Computed values

Formula & Symmetry & Method & Reflectance (450 nm) [%] & Reflectance (550 nm) [%] & Reflectance (633 nm) [%] & Reflectance (650 nm) [%] \\
\hline
LaTiTaGe$_{2}$ & No. 119 & r2SCAN & 44 & 47 & 50 & 50 \\
CrFe$_{2}$Pt & No. 139 & r2SCAN & 57 & 57 & 58 & 58 \\
LaAu7Zn5 & Imm2 & r2SCAN & 63 & 71 & 72 & 72 \\
Y$_{2}$AuGa & No. 11 & r2SCAN & 42 & 55 & 56 & 56 \\
Sc$_{2}$ZrRu$_{3}$ & No. 164 & r2SCAN & 43 & 48 & 46 & 45 \\
BaLaPd$_{4}$In$_{2}$ & No. 187 & r2SCAN & 38 & 41 & 51 & 56 \\
Au$_{2}$NiAl & No. 99 & r2SCAN & 50 & 59 & 66 & 68 \\
BaZnBi$_{2}$ & No. 139 & r²SCAN+rVV10 & 53 & 39 & 37 & 36 \\
TiRhIn & No. 123 & r2SCAN & 50 & 48 & 51 & 51 \\
LaPt$_{4}$CuGa$_{2}$ & No. 166 & r2SCAN & 51 & 57 & 66 & 66 \\
Y$_{4}$PdZn$_{3}$ & No. 123 & r2SCAN & 43 & 46 & 51 & 52 \\
La$_{2}$Ni$_{6}$GaSi & No. 12 & r2SCAN & 50 & 58 & 64 & 65 \\
Zr$_{2}$PbC MAX phase & - & r2SCAN & 47 & 52 & 49 & 49 \\
BaSn$_{2}$Sb$_{2}$ & No. 166 & r²SCAN+rVV10 & 58 & 58 & 52 & 51 \\
Y3RhZn & Fmmm & r2SCAN & 43 & 52 & 57 & 58 \\
FeIrCuGa & No. 216 & r2SCAN & 47 & 46 & 53 & 53 \\
SrLa$_{2}$Sn$_{2}$ & No. 127 & r2SCAN & 52 & 50 & 51 & 52 \\
Ba4SrMg5 & P4/mmm & r2SCAN & 52 & 56 & 49 & 48 \\
Fe$_{2}$Pt & No. 227 & r2SCAN & 57 & 53 & 54 & 55 \\
LaMgSn2 & I-42m & r2SCAN & 58 & 58 & 60 & 60 \\
MoCoNi2 & I-4m2 & r2SCAN & 69 & 64 & 62 & 62 \\
HfCrAl$_{5}$ & No. 123 & r2SCAN & 48 & 48 & 49 & 49 \\
ZrCuGa & No. 194 & r2SCAN & 49 & 52 & 55 & 55 \\
ordered Sr$_{0.5}$Ca$_{0.5}$IrSi & No. 99 & r2SCAN & 33 & 43 & 46 & 47 \\
Sc$_{3}$Mg$_{3}$PdPt$_{2}$ & No. 189 & r2SCAN & 49 & 60 & 63 & 63 \\
Ti$_{2}$NiPdAu$_{2}$Al$_{2}$ & No. 115 & r2SCAN & 48 & 42 & 41 & 41 \\
In$_{2}$GaSn$_{3}$ & No. 65 & r2SCAN & 89 & 89 & 87 & 87 \\
Pd$_{3}$AuAl$_{4}$ & No. 146 & r2SCAN & 54 & 46 & 49 & 50 \\
HfTaCo4 & F-43m & r2SCAN & 60 & 59 & 62 & 61 \\
SrCu$_{4}$AsP$_{2}$ & No. 123 & r2SCAN & 42 & 35 & 33 & 33 \\
Sr3GaTi2O9 & P-3m1 & r2SCAN & 14 & 12 & 10 & 10 \\
MnRu$_{3}$ & No. 194 & r2SCAN & 71 & 68 & 65 & 64 \\